Relaxed structures from a DFT study of the recoil ejection of F from the surface of aminated monoclinic HfO2(001), with 3.8 bridging NH2 and 3.8 bridging OH per nm², then modified (added HF: 5.7 per nm²)

They can include metastable forms, forms that only their symmetry keeps from distorting, and reference structures, such as a clean host or a free molecule. Many lattices were held, and may come from another functional. Learned potentials proposed many of the starting structures, and made any amorphous part.

A slab (6 F, 30 H, 32 Hf, 8 N and 64 O atoms), relaxed in r2SCAN with the first 40 atoms held:
140
Lattice="10.179 0 0 0 10.3684 0 0 0 28.5" pbc="T T F"
H 9.373 1.047 2
H 4.284 1.05 2.001
H 4.287 6.232 2
H 9.374 6.232 2.001
H 3.098 2.048 2.49
H 8.188 2.046 2.488
H 3.101 7.231 2.486
H 8.187 7.23 2.488
N 3.767 1.36 2.815
N 8.857 1.359 2.814
N 3.769 6.543 2.813
N 8.856 6.543 2.814
O 4.429 3.962 3.258
O 9.518 3.962 3.258
O 4.428 9.146 3.258
O 9.518 9.146 3.258
H 0.518 0.019 3.366
H 5.608 0.019 3.365
H 0.519 5.203 3.365
H 5.607 5.203 3.369
O 1.145 0.739 3.639
O 6.234 0.739 3.64
O 1.146 5.925 3.638
O 6.234 5.923 3.642
Hf 2.993 4.974 4.156
Hf 8.082 4.974 4.157
Hf 2.992 10.159 4.157
Hf 8.082 10.158 4.157
Hf 5.071 2.413 4.382
Hf 10.161 2.412 4.382
Hf 5.071 7.597 4.382
Hf 10.16 7.596 4.382
O 1.775 3.385 4.637
O 6.864 3.384 4.637
O 1.775 8.568 4.637
O 6.864 8.569 4.637
O 3.574 1.24 5.471
O 8.664 1.239 5.471
O 3.574 6.424 5.47
O 8.663 6.423 5.471
O 4.033 3.896 5.766
O 9.124 3.899 5.764
O 4.034 9.083 5.764
O 9.122 9.079 5.766
O 0.785 1.689 6.313
O 5.873 1.689 6.313
O 0.784 6.873 6.312
O 5.873 6.874 6.313
Hf 2.46 2.777 6.649
Hf 7.55 2.779 6.639
Hf 2.46 7.963 6.639
Hf 7.55 7.961 6.649
Hf 4.706 0.223 7.105
Hf 9.797 0.217 7.097
Hf 4.708 5.401 7.097
Hf 9.795 5.407 7.105
O 6.414 4.303 7.346
O 1.324 9.487 7.346
O 1.323 4.303 7.351
O 6.413 9.487 7.351
O 8.218 1.33 8.039
O 3.128 6.514 8.039
O 3.124 1.334 8.057
O 8.214 6.518 8.057
O 3.619 3.84 8.318
O 8.703 3.839 8.301
O 3.614 9.023 8.301
O 8.709 9.024 8.318
O 0.349 0.869 8.971
O 5.432 0.87 8.983
O 0.343 6.055 8.983
O 5.438 6.053 8.972
Hf 7.15 4.95 9.251
Hf 2.073 4.963 9.252
Hf 2.061 10.133 9.251
Hf 7.163 10.147 9.252
Hf 4.274 2.389 9.718
Hf 9.356 2.382 9.674
Hf 4.267 7.566 9.675
Hf 9.363 7.573 9.719
O 5.99 3.438 9.968
O 0.888 3.454 9.966
O 0.9 8.622 9.969
O 5.977 8.638 9.966
O 7.793 1.298 10.611
O 2.703 6.482 10.612
O 2.678 1.278 10.661
O 7.767 6.462 10.661
O 3.163 3.985 10.888
O 8.287 3.963 10.861
O 3.197 9.147 10.861
O 8.253 9.169 10.889
O 10.058 1.753 11.614
O 4.968 6.937 11.615
O 4.952 1.728 11.651
O 10.042 6.912 11.651
Hf 1.613 2.809 11.841
Hf 6.702 7.993 11.842
Hf 6.772 2.7 11.875
Hf 1.683 7.884 11.876
Hf 3.717 0.204 12.294
Hf 8.807 5.388 12.295
Hf 8.856 0.271 12.371
F 5.487 4.223 12.432
Hf 3.766 5.455 12.371
F 0.397 9.407 12.433
O 0.479 4.386 12.587
O 5.568 9.57 12.587
H 1.11 5.107 12.891
H 6.199 10.292 12.891
O 7.247 1.172 13.111
O 2.158 6.356 13.111
O 2.104 1.269 13.177
O 7.194 6.453 13.178
F 2.906 3.724 13.321
O 7.905 3.802 13.327
F 7.995 8.909 13.322
O 2.816 8.987 13.327
H 1.37 0.794 13.612
H 6.46 5.977 13.612
F 9.758 0.648 14.134
F 4.667 5.829 14.134
H 8.102 3.445 14.239
H 3.019 8.632 14.239
N 4.492 0.993 14.398
H 5.511 1.077 14.436
N 9.583 6.175 14.399
H 0.423 6.263 14.437
H 4.075 1.917 14.516
H 9.163 7.097 14.522
H 4.173 0.401 15.162
H 9.268 5.579 15.162
H 8.942 1.839 15.266
H 3.843 7.022 15.264
N 8.511 2.65 15.728
N 3.462 7.856 15.73
H 7.67 2.321 16.195
H 2.651 7.563 16.27
H 4.163 8.17 16.396
H 9.15 2.962 16.455
